Computed values

At the r²SCAN level, the C_{O}–Mg_{Hf} complex in monoclinic hafnium oxide (charge +2, on the O site with 3 Hf at 2.04 to 2.14 Å, atom: O with 1 C at 1.31 Å, 1 Mg at 2.23 Å and 2 Hf at 2.42 to 2.63 Å, 1.3 Å from the defect) shows a Bader charge of O (ground state) of -1.31 e and a change in the Bader charge of O (from the perfect crystal) of -0.02 e.
According to r²SCAN, Ge on Si's site next to interstitial O in alpha-quartz SiO2 [P3221] (charge 0) has a Bader charge of O (one atom 1.0 Å from the defect's centre) of -0.67 e, a Bader charge of O (one atom 1.3 Å from the defect's centre) of -0.81 e, a Bader charge of O (one atom 2.1 Å from the defect's centre) of -1.44 e, a Bader charge of O (one atom 2.2 Å from the defect's centre) of -1.45 e, a Bader charge of Si (one atom 2.5 Å from the defect's centre) of 3.24 e and a Bader charge of O (one atom 2.8 Å from the defect's centre) of -1.44 e.